Experiment gives Au (Fm-3m) a work function of 5.1 eV (approximate). The (10-11) surface of Au (Fm-3m) (12.1 Å film) was studied in hybrid DFT (HSE06) (remark: doubtful: the k-mesh, or the interpolation on it, may be too coarse), where its WF equals 5.20 eV. Within r²SCAN+D4, the (11-20) surface of BaZn2Al (R3m) (8.7 Å film) is found to have a WF of 2.77 eV. an Ag7 Pt3(110) slab (#25) (9.2 Å film) was studied in HSE12s, where its WF equals 4.72 eV. a Nb1 Ru3(100) slab (#139) (3.8 Å film) was studied in SOGGA, where its WF equals 4.22 eV. Within hybrid DFT (HSE06), the (101) surface of Sc3RhAu2 (P4/mmm) (9.4 Å film) is found to have a WF of 3.44 eV. Within r²SCAN+SOC, a Cu2 Y1 Zn1(100) slab (#62) (10.2 Å film) is found to have a WF of 4.18 eV. Within DFT (PBEsol), an Au1 In6 Pd5(001) slab (#10) (7.0 Å film) is found to have a WF of 4.52 eV. Within r²SCAN+SOC, a Mo1 Pt4(110) slab (#139) (7.7 Å film) is found to have a WF of 5.15 eV. A (110) surface slab of Ni3 Sr2 (about 9 Å thick, with Ca for the outermost Sr) was studied in hybrid DFT (HSE06), where its WF equals 3.09 eV. The (110) surface of TaNb2Mn3 (P4/mmm) (4.3 Å film) was studied in hybrid DFT (HSE06), where its WF equals 4.44 eV. a Ba6 Ir1 Pt1(11-20) slab (#148) (11.4 Å film) was studied in optB88-vdW, where its WF equals 1.02 eV. an Au3 Ca2 Sr1(101) slab (#123) (13.8 Å film) was studied in WC, where its WF equals 2.25 eV. Within DFT-LDA, a Bi2 Ca1 Mn2(010) slab (#11) (4.0 Å film) (remark: not the ground state) is found to have a WF of 4.30 eV. an As1 Cr1 Pd1(001) slab (#62) (7.5 Å film) was studied in DFT (PBEsol), where its WF equals 4.47 eV. an Al1 Ba1 Cu2(10-10) slab (#194) (3.7 Å film) was studied in DFT (PBEsol) (remark: doubtful), where its WF equals 3.63 eV. Within SG4, an Ag2 Au1 Ga1 La4(10-10) slab (#166) (6.1 Å film) is found to have a WF of 2.87 eV. a Ba1 Pt1(11-20) slab (#194) (12.5 Å film) was studied in DFT (r2SCAN), where its WF equals 2.50 eV. Within DFT (PBEsol), the (110) surface of AgCu3 (P4/mmm) (5.7 Å film) is found to have a WF of 4.66 eV. Within mBEEF, an Ag2 Al1(010) slab (#8) (8.7 Å film) is found to have a WF of 4.34 eV. a Sc1 Zn3 Zr2(101) slab (#123) (12.4 Å film) was studied in SG4, where its WF equals 3.52 eV. an Ag4 Cu1 La5(110) slab (#123) (10.4 Å film) was studied in hybrid DFT (HSE06), where its WF equals 2.85 eV. Within DFT (PBEsol), the (110) surface of MnPtCuAl (F-43m) (8.5 Å film) is found to have a WF of 4.65 eV. A (001) surface slab of Ag4 Cu1 (about 11 Å thick ({103} on the underlying tetragonal axes), with Au for the outermost Ag) was studied in DFT (PBEsol), where its WF equals 4.95 eV. A neutral Hf vacancy in a sheet of HfSe3 (32-atom cell) was studied in DFT (PBEsol), where its WF equals 5.35 eV. Within BEEF-vdW, a (001) surface slab of Co2 Mn3 (about 9 Å thick ({11-21} on the underlying hexagonal axes), with Ni for the outermost Co) (remark: doubtful) is found to have a WF of 4.61 eV. a Ta7 V6(10-11) slab (#166) (8.6 Å film) was studied in DFT (PBEsol), where its WF equals 4.14 eV. a K1 Ni2 P2 Sb2(100) slab (#71) (12.6 Å film) was studied in DFT-LDA, where its WF equals 4.11 eV. an As1 Ir1 Te1(100) slab (#31) (5.9 Å film) was studied in TM, where its WF equals 4.89 eV. Within DFT (PBEsol), the (110) surface of MgScRhPd (F-43m) (11.2 Å film) is found to have a WF of 4.08 eV. an Al7 Ca3 Mg2(100) slab (#12) (9.2 Å film) was studied in HSE03, where its WF equals 3.42 eV. a Ge1 Ta1 V1(100) slab (#129) (5.4 Å film) was studied in DFT (r2SCAN), where its WF equals 4.43 eV. Within rVV10, a free-standing 2D crystal of Se8 Ta3 W1 (#8) (1 layer) is found to have a WF of 5.40 eV.